Calculated properties

## TiNbCSn (space group P-6m2), Pb at the Sn position (next to 6 Nb and 6 Sn), sublattice concentration 1/8
LDA results
remark: doubtful: it includes the strain energy of another functional's geometry
substitution energy E_sub: 0.71 eV

## Nb2TaSiC4 (space group P3m1), N at the C position (next to 3 Nb and 1 Si), sublattice concentration 1/16
PBEsol results
substitution energy E_sub: -2.02 eV

## six-layer hexagonal RuBaO3, Y at the Ba position (site 1 of 2), sublattice concentration 1/6
PBEsol results
substitution energy E_sub: -0.84 eV

## SrBa2SeO6 (space group Fm-3m), Br at the O position, sublattice concentration 1/24
r2SCAN results
substitution energy E_sub: 4.10 eV

## Cu4Ni3Co (space group P4mm), Mg at the Cu position (site 2 of 3), sublattice concentration 1/16
r2SCAN+rVV10 results
remark: doubtful: it includes the strain energy of another functional's geometry
substitution energy E_sub: 0.02 eV

## PbCdSeTe (space group R3m), S substituting for Te, 1 in 7
WC results
remark: doubtful: it includes the strain energy of another functional's geometry
substitution energy E_sub: -0.31 eV

## Sn3NbS8 (space group P3m1), I at the S position (site 3 of 8), sublattice concentration 1/24
rev-vdW-DF2 results
remark: doubtful: it includes the strain energy of another functional's geometry
substitution energy E_sub: 0.52 eV

## Pd2In3 (space group P-3m1), Fe substituting for Pd, 1 in 12
r2SCAN+rVV10 results
substitution energy E_sub: 1.93 eV